Compound & Space group & Theory & Computed spin-orbit-corrected G0W0 minimum direct gap [eV] & Smallest vertical gap minus band gap by single-shot GW including spin-orbit effects [eV] \\
\hline
SbS₂ & C2/m & G₀W₀@r²SCAN (with r²SCAN's spin-orbit coupling added) & 2.07 & 0.37 \\
corundum-type Mg4Ta2O9 & P-3c1 & G₀W₀@r²SCAN (with r²SCAN's spin-orbit coupling added) & 6.88 & 0.00 \\
PdHfS₂ & P3m1 & G₀W₀@r²SCAN (with r²SCAN's spin-orbit coupling added) & 1.12 & 0.00 \\
InAl₂As₃ & Cmc2₁ & G₀W₀@r²SCAN (with r²SCAN's spin-orbit coupling added) & 2.21 & 0.00 \\
ordered Mg₀.₄Cd₀.₆Se & I4̄m2 & G₀W₀@r²SCAN (with r²SCAN's spin-orbit coupling added) & 2.58 & 0.00 \\
Sb₂SeS₂ & R3̄m & G₀W₀@r²SCAN (with r²SCAN's spin-orbit coupling added) & 0.70 & 0.00 \\
SnSe₅ & C2/m & G₀W₀@r²SCAN (with r²SCAN's spin-orbit coupling added) & 1.35 & 0.55 \\
Cd₃Te₂Cl₂ & P4₂/nmc & G₀W₀@r²SCAN (with r²SCAN's spin-orbit coupling added) & 2.12 & 0.00 \\
CsRb₂VSe₃S & Pnma & G₀W₀@r²SCAN (with r²SCAN's spin-orbit coupling added) & 2.94 & 0.00 \\
Na₂Ba₂HgPo₂Te & R3̄m & G₀W₀@r²SCAN (with r²SCAN's spin-orbit coupling added) & 1.91 & 0.10 \\
Cs2MgTiO4 & Pca21 & G₀W₀@r²SCAN (with r²SCAN's spin-orbit coupling added) & 6.82 & 0.04 \\
Y2Th4SnSe12 & C2/m & G₀W₀@r²SCAN (with r²SCAN's spin-orbit coupling added) & 3.12 & 0.15 \\
Mg3Te2I2 & R-3m & G₀W₀@r²SCAN (with r²SCAN's spin-orbit coupling added) & 3.33 & 0.91 \\
δ-lithium aluminate & - & G₀W₀@r²SCAN & 9.95 & 0.23 \\
Sr₃MgCdSb₂Te₂ & P2/m & G₀W₀@r²SCAN (with r²SCAN's spin-orbit coupling added) & 1.75 & 0.17 \\
BeGaAsTe & R3m & G₀W₀@r²SCAN (with r²SCAN's spin-orbit coupling added) & 1.80 & 0.00 \\
GaSi3C3N & Amm2 & G₀W₀@r²SCAN (with r²SCAN's spin-orbit coupling added) & 2.67 & 0.01 \\
Ac₂Sn₂O₇ & Fd3̄m & G₀W₀@r²SCAN (with r²SCAN's spin-orbit coupling added) & 4.27 & 0.00 \\
Ba3In2O6 & I4/mmm & G₀W₀@r²SCAN (with r²SCAN's spin-orbit coupling added) & 3.08 & 0.55 \\
2H-WSeS & P63mc & G₀W₀@r²SCAN (with r²SCAN's spin-orbit coupling added) & 1.88 & 0.49 \\
Li₃Ga₃As₄O₁₂ & P2₁2₁2 & G₀W₀@r²SCAN (with r²SCAN's spin-orbit coupling added) & 6.38 & 0.00 \\
chalcopyrite silver indium telluride & - & G₀W₀@r²SCAN (with r²SCAN's spin-orbit coupling added) & 0.78 & 0.00 \\
Ba2ZnAlF9 & Pnma & G₀W₀@r²SCAN (with r²SCAN's spin-orbit coupling added) & 10.45 & 0.06 \\
hafnium germanate & I4₁/amd & G₀W₀@r²SCAN (with r²SCAN's spin-orbit coupling added) & 6.96 & 0.00 \\